At the r2SCAN + Landauer transport level, sulfur at the symmetric [-111] tilt boundary Σ7 (321) of bcc molybdenum (interstitial segregant, 2.69 atoms/nm² of boundary) (remark: this method missed its lab check on pure metals' clean boundaries; may not be converged) shows an excess specific resistance relative to the clean boundary of 0.261 fΩ m², a RA product of 1.03 fΩ m², a 1 − T̄ (T̄ = mean electron transmission probability) of 55.0 % and an areal Landauer conductance of 0.5354 ×10¹⁵ S/m². According to LAK + Landauer transport, interstitial O at the asymmetric 52.2° grain boundary (3 -4 0)/(2 -11 10) (Σ75) in fcc Cu (site ranked 2 of 96 from the most stable by a learned potential, 1.04 solute atoms per nm²) (remark: the same calculation in r2SCAN missed its lab check on pure metals' clean boundaries) has an excess specific resistance relative to the clean boundary of 0.11 fΩ m², a RA product of 0.312 fΩ m², a 1 − T̄ (T̄ = mean electron transmission probability) of 26.7 % and an areal Landauer conductance of 0.8553 ×10¹⁵ S/m².